With r2SCAN meta-GGA, we obtain for LiTlGe (space group F-43m) a density of 7.00 g/cm³, an energy above competing phases of 91 meV/atom, a cohesive energy of 2.62 eV/atom and a states at Fermi level of 0.09 per eV per atom.